crystal, symmetry, system, theory, remark, specific surface energy [J m⁻²], expt.
Cr18Si5O33(CH3)5(BO3), P3, (0001) slab, r²SCAN+U+rVV10, -, 0.05, -
Ge5Te2S8, I-4, (1 2 1) slab, DFT (r2SCAN), may be polar, 0.43, -
TaNi2Te2, Pnma, "(0 0 1) slab, spin-paired calculation", DFT (r2SCAN), -, 0.04, -
α-Fe2O3, R-3c, (11-20) slab, r²SCAN+U, -, 1.51, "Fe2O3 (haematite, R-3c): mean surface energy 1.357 J/m² (surface free energy in vacuo)"
Ti5Ru8Ge3, Pm-3m, (2 1 0) slab, DFT (r2SCAN), may be polar, 2.75, -
Ba3O(O2)2, I4mm, (1 1 4) slab, DFT (r2SCAN), -, 0.61, -
V3Co4Be7Si, Fm-3m, (3 1 1) slab, DFT (r2SCAN), -, 2.76, -
Cs2NiPt3Ge4, P1, "(10-1) surface, no spin", DFT (r2SCAN), -, 0.42, -
Ba3Al12S20, Pm, (110) surface, DFT (r2SCAN), -, 0.53, -
ScNi3Cu2, R3m, "(02-21) slab, spin-paired calculation", DFT (r2SCAN), -, 2.06, -
MgPdSe2, P4_2/mmc, (1 0 1) slab, DFT (r2SCAN), may be polar, 0.45, -
Ag2CrO4, Fddd, "(001) surface, no spin", DFT (r2SCAN), -, 0.32, -
Ca2SnTe3, P-3m1, (01-13) surface, r²SCAN+rVV10, -, 0.45, -
Ca2Pd6B, Fm-3m, (3 3 1) slab, DFT (PBEsol), -, 1.58, -
CsNO2, P3121, (01-11) surface, DFT (r2SCAN), -, 0.15, -
HfW2O6, Pbcn, (110) surface, DFT (r2SCAN), -, 0.64, -
orthorhombic BaNi2P4, -, "(0 1 1) slab, spin-paired calculation", DFT (r2SCAN), -, 0.68, -
TaW2Co2NiB3, Amm2, (010) surface, DFT (r2SCAN), -, 3.22, -
Na2BiNbO6, R-3, (0001) slab, DFT (r2SCAN), -, 0.40, -
CsGaS2-mC16, C2/c, (010) surface, r²SCAN+rVV10, -, 0.18, -
Fe2CoB3, P-1, (001) surface, DFT (r2SCAN), -, 2.04, -
KBa12Ir4, Im-3, (1 0 0) slab, r²SCAN+rVV10, -, 0.36, -
Pt6CuGe, Fm-3m, (1 1 1) slab, DFT (r2SCAN), -, 1.52, -
Fe4Pt3Au, I4/mmm, (1 0 0) slab, DFT (r2SCAN), -, 2.07, -